Computed values

When the reaction Mo(C6H6)2 → C12H11Mo* + H* (by C-H scission) at a full inhibitor layer of acetylacetone (enol) (bound by Hacac → C5H7O2* + ½ H2; 3.3 per nm²) on Mo(110) (clean surface) (lateral cell area: 1.54 nm²) is calculated with r2SCAN+rVV10 (remark: not checked against measurements; a spectator ligand has slipped on or left its metal), the activation barrier (from the adsorbed state) is 3.25 eV.
When a Zn atom (bonded to 5 O; to 4 O without the defect; 3.71 Å from the defect) at interstitial H (charge -1; as a hydroxyl; nearest metals Ga at 2.5 Å, In at 2.7 Å, Zn at 3.0 Å, In at 3.4 Å and In at 3.5 Å) in a-InGaZnO4 model prepared by cooling at 270 K/ps is calculated with DFT-r2SCAN (remark: not checked against measurements; a learned potential made the glass; it may ionize in a larger cell; metals trap two of the electrons, and in HSE06 such forms are almost never as stable as charge +1; without the cell's charged background, about 0.2 eV higher per unit of positive charge; with the core hole its sign may differ), the initial-state Zn 1s binding-energy shift (relative to its element's mean in the defect-free film) is -0.37 eV and the initial-state Zn 1s binding-energy shift (relative to the same atom without the defect) is -0.17 eV.
We ran DFT-r2SCAN on one Cl atom replacing one O atom in amorphous In-Ga-Zn oxide (In:Ga:Zn atomic ratio 4:2:3) (charge +1, as a chloride ion, with Cl bonded to Zn at 2.30 Å, In at 2.46 Å, In at 2.62 Å, In at 2.71 Å) (remark: a learned potential made the glass) and found that its highest harmonic wavenumber of the defect's atoms, with the host held is 337 cm-1 and its Bader charge of that Cl is -0.66 e.
We ran DFT-r2SCAN on Hg on Si's site in 4H-SiC [P63mc] (on the hexagonal site of Si, net spin 3 μB at charge +1 and 2 μB at charge 0) (remark: such values missed their lab check) and found that its relaxation energy (charge +1, from the geometry of charge 0) is 0.23 eV, its Huang Rhys factor (charge +1, from the geometry of charge 0) is 4.8, its effective phonon energy (charge +1, along the +1/0 configuration coordinate) is 35 meV, its relaxation energy (charge 0, from the geometry of charge +1) is 0.25 eV, its Huang Rhys factor (charge 0, from the geometry of charge +1) is 4.9 and its effective phonon energy (charge 0, along the +1/0 configuration coordinate) is 38 meV.
When the recoil ejection of H from the surface of initially bare Ru(0001), then modified (added H: 4.0 per nm²) (kick along the outward normal to the H atom, which has 3 H-Ru bonds to the surface and is outermost, 0.76 nm² cell at 0 K) is calculated with r2SCAN+rVV10 on r2SCAN geometries (remark: the same calculation in r2SCAN missed its lab check on differences between elements' cohesive energies), the frozen-atom removal energy (to take neutral H far away with every atom frozen) is 3.06 eV.
When octafluorocyclobutane adsorbed on α-cristobalite SiO2(101) with 4.9 single silanols per nm² (non-dissociative adsorption, θ = 0.61 nm⁻²) is calculated with HSE06-D3//r2SCAN+rVV10 (remark: the same calculation in r2SCAN+rVV10 missed its lab check), the adsorption energy (negative if bound) is -0.34 eV.
When the reaction OH* + EtOH → OEt* + H2O (EtOH = ethanol) on a-Al2O3 (7.2 OH/nm²) (surface cell area 1.11 nm², p = 10 Pa) is calculated with transition-state theory on ωB97M-V//r2SCAN+rVV10 (remark: r2SCAN+rVV10 missed its lab check on sticking probabilities; one patch of a glass that a learned potential made; the slab has a lower form), the Arrhenius activation energy of the reaction from the adsorbed state (250 °C) is 0.95 eV, the log10 of the rate constant of the reaction from the adsorbed state in s⁻¹ (250 °C) is 3.6, the log10 of the reverse rate constant in s⁻¹ (250 °C) is 9.3 and the log10 of the reaction probability per collision (250 °C) is -3.3.
We ran r2SCAN-D4//ωB97X-D3(BJ) on the gas-phase dissociative ionization e⁻ + MoO2Cl2(py) → MoOCl2(py)⁺ + O + 2 e⁻ (py: pyridine) (remark: not checked against measurements) and found that its thermochemical threshold energy at 0 K is 12.69 eV.
We ran r2SCAN ΔSCF on r2SCAN+rVV10 geometries on an N atom (in C8H22MoN4; bonded to 2 C and Mo) of reacted Mo(NMe2)4 (split into C8H22MoN4 (on W) and 2 × H (on W)) on bare W(110) slab (0.88 nm⁻² coverage) (remark: its lab check passed, but had no case like this; other products may be lower; a charge-transfer final state, so the main line may lie higher) and found that its core-level N 1s binding energy (from the Fermi level, calibrated to one measured line) is 397.17 eV.
We ran LAK on an O vacancy in a stack of orthorhombic Hf0.5Zr0.5O2 between W(001) electrodes (sheet concentration of 7.5×10¹³ cm⁻² in orthorhombic-phase Hf0.5Zr0.5O2, 6.8 Å from the electrode's outer atomic plane at interface 1, site with bonds to 2 Hf and 1 Zr) (remark: one site in one model; not checked against measurements) and found that its formation energy at the electrode's Fermi level (against O2 molecules) is 6.44 eV, its scavenging energy to move this site's O into the electrode (negative if favourable) (between the electrode's inner atoms) is 6.44 eV and its energy to move this site's O to the nearer interface (negative if favourable) is 1.68 eV.
When the Ti–Ga pair (neutral atoms, isolated) (lowest-energy electronic solution found, vs. two non-interacting atoms) is calculated with scalar-relativistic ωB97M-V (remark: not checked against measurements), the interaction energy (1.2 Å apart) is 40.43 eV, the interaction energy (1.3 Å apart) is 26.47 eV, the interaction energy (1.4 Å apart) is 17.56 eV, the interaction energy (1.5 Å apart) is 11.68 eV, the interaction energy (1.6 Å apart) is 7.672 eV and the interaction energy (1.8 Å apart) is 3.228 eV.
We ran rev-vdW-DF2 on the band of the Si-Cl stretch of Cl bonded to Si (mixed with the motion of the slab's own bonds; one mode per cell) at the reacting site before the step Cl* + H* → HCl(g) (with both atoms from the first of two neighbouring top atoms that aren't dimerised (SiH-Cl and GeH-H); each site atom also has an outer H) on (2×1) Si(001) with H termination everywhere else (lateral cell size 2.4 nm²) and found that its harmonic wavenumber is 508 cm-1.
We ran r2SCAN with semicore states on a Ga atom (bonded to 5 O at 1.88 to 2.01 Å) in non-crystalline In–Ga–Zn oxide with [In]:[Ga]:[Zn] = 2:1:3 (sample 1, generated by quenching, no defect introduced) (remark: such values missed their lab check; a learned potential made the glass) and found that its quadrupole coupling C_Q of ⁷¹Ga is 23.9 MHz.
We ran r2SCAN+rVV10 on HfO2 in space group Pca2₁ (No. 29) ((011) film, biaxial strain ε = -1%, uniform switching, spacer layer becoming polar and polar layer becoming spacer) (remark: this method missed its lab check; real films switch at far lower fields) and found that its intrinsic coercive field from the path's steepest slope (forward) is 19.4 MV/cm and its intrinsic coercive field from the path's steepest slope (backward) is 19.5 MV/cm.
We ran transition-state theory on HSE06-D3(BJ)//r2SCAN+rVV10 on the reaction O-H* + Ru(EtCp)2 → O-Ru(EtCp)* + EtCpH (Ru(EtCp)2 = bis(ethylcyclopentadienyl)ruthenium) at a full inhibitor layer of 3-hexyne (bound by hexyne + H* → C6H11*; 3.0 per nm²), less one molecule per cell, on hydroxylated m-ZrO2(-111) with 4.5 bridging OH/nm² (surface cell area 1.33 nm², p = 10 Pa) (remark: not checked against measurements; the reference layer relaxed to a lower form; with estimated vibrations) and found that its log10 of the net rate per site in s⁻¹, ignoring competing reactions (150 °C) is -22.6, its log10 of the net rate per site in s⁻¹, ignoring competing reactions (250 °C) is -17.3 and its log10 of the net rate per site in s⁻¹, ignoring competing reactions (350 °C) is -14.0.
We ran DFT-r2SCAN on a freestanding (111) thin film (t = 1.23 nm) of CoSi2 [Fm-3m] (atomic layers: 12, termination: Si on Co (both surfaces), as-cut outer layer spacing: 0.77 Å) (remark: this method missed its lab check on elements' work functions) and found that its work function is 5.17 eV.
When the aqueous cleavage of the Si-O bond of Si(OH)2F-OSiH3 (a cluster model of SiO2) by water (helped by H3PO4) (3 further explicit waters, etchant at 1 mol/L, associative path) is calculated with r2SCAN-D4/SMD//B3LYP-D4 (remark: this method missed its lab check; a structure keeps a stray imaginary mode), the Gibbs energy of the third intermediate relative to the separated reactants (adduct, 25 °C) is 40.0 kJ/mol.
When an isolated pair of neutral Tl atoms (lowest electronic state found, relative to the separate atoms) is calculated with scalar-relativistic MP2 (remark: not checked against measurements; lacks spin-orbit coupling, which matters here), the interaction energy (1.2 Å apart) is 177.2 eV, the interaction energy (1.3 Å apart) is 116.4 eV, the interaction energy (1.4 Å apart) is 75.66 eV, the interaction energy (1.5 Å apart) is 49.03 eV, the interaction energy (1.6 Å apart) is 31.64 eV and the interaction energy (1.8 Å apart) is 12.76 eV.
When Sc,F-codoped t-ZrO2 (P42/nmc) with 3.12% Sc on the cation sublattice and 1.56% F on the anion sublattice (fully relaxed, single Zr31ScO63F SQS) is calculated with DFT-HSE06 (remark: the same calculation in r2SCAN+rVV10 missed its lab check), the mean static permittivity (at fixed strain) is 55.5, the lowest principal static permittivity (at fixed strain) is 18.4, the middle principal static permittivity (at fixed strain) is 68.6 and the highest principal static permittivity (at fixed strain) is 79.4.
We ran rev-vdW-DF2 on the loss of one H atom from adsorbed N2H4 to the Ir(211) surface, leaving NH2NH* and H* (remark: this method missed its lab check) and found that its activation barrier from the adsorbed reactant is 0.66 eV and its energy of the transition state relative to the gas-phase reactant is -1.42 eV.
We ran r2SCAN + harmonic transition-state theory on a Si dangling bond (backed by three Si, a centre of the Pb family) near the interface of SiO2 on Si(110) (0.7 Å into the Si from interface 2, total charge 0, reaction: Si• + H2O → Si-OH + H) (remark: one path at one site in one model; the bonds that change differ from those named; the released atom ends up bonded, not free; the products have a lower arrangement; only H's modes are counted; no tunnelling; not checked against measurements) and found that its kinetic isotope effect on the reverse rate, hydrogen over deuterium (at 125 °C) is 2.1 and its kinetic isotope effect on the reverse rate, hydrogen over deuterium (at 400 °C) is 1.7.
When the reaction N-H* + ZrCp(NMe2)3 → N-Zr(C5H5)(NMe2)2* + HNMe2 (ZrCp(NMe2)3 = (cyclopentadienyl)tris(dimethylamido)zirconium) on amorphous Si3N4 with 4.3 NH2 and 4.3 NH per nm² (1.16 nm² cell, gas at 10 Pa) is calculated with transition-state theory on r2SCAN+rVV10 (remark: this method missed its lab check on sticking probabilities; its edge-sharing tetrahedra may be unusually reactive; one patch of a glass that a learned potential made; the slab has a lower form), the Arrhenius activation energy of the reaction from the adsorbed state (250 °C) is 0.41 eV, the log10 of the prefactor of the reaction from the adsorbed state in s⁻¹ (250 °C) is 10.9, the log10 of the rate constant of the reaction from the adsorbed state in s⁻¹ (250 °C) is 6.9, the log10 of the reverse rate constant in s⁻¹ (250 °C) is 10.0 and the log10 of the reaction probability per collision (250 °C) is -2.6.
When (2,4-dimethylpentadienyl)(ethylcyclopentadienyl)ruthenium adsorbed on Cu2O(100) surface bearing 5.6 bridging OH groups per nm², representing the native oxide of copper (surface cell area 1.43 nm², p = 10 Pa) is calculated with transition-state theory on optB88-vdW//r2SCAN+rVV10 (remark: not checked against measurements; crowded by its periodic images), the log10 of the equilibrium fractional coverage by the intact molecule, ignoring reactions (250 °C) is -3.3.
We ran DFT-r2SCAN on wz-AlN with a cation-site Gd concentration of 8.33% ((0001) film, +2% biaxial strain, one Al44Gd4N48 SQS, single-domain) (remark: the same calculation in r2SCAN+rVV10 missed its lab check) and found that its piezoelectric constant d33,f of a clamped film (along its normal) is 6.79 pm/V.